Calculated properties

crystal	space group	method	remark	E_form [eV per atom]
Hf3Nb3Ru4Ir2	#123	r2SCAN-L	doubtful: it includes the strain energy of another functional's geometry	-0.5